| Crystal | Theory | Remark | Result |
|---|---|---|---|
| melt-quenched amorphous 86.4SiO2-13.6La2O3 (mol%) | r²SCAN+rVV10 | a learned potential made the glass; this method failed its lab check; its conductivities tend to be low | AF thermal conductivity at 600 K 0.823 W/(m·K) |
| melt-quenched amorphous Si0.61Y0.39O1.451N0.236 | r²SCAN+rVV10 | a learned potential made the glass; this method failed its lab check; its conductivities tend to be low | AF thermal conductivity at 100 K 0.402 W/(m·K); AF thermal conductivity at 150 K 0.549 W/(m·K); AF thermal conductivity at 200 K 0.650 W/(m·K); AF thermal conductivity at 250 K 0.722 W/(m·K); AF thermal conductivity at 400 K 0.847 W/(m·K); AF thermal conductivity at 500 K 0.891 W/(m·K) |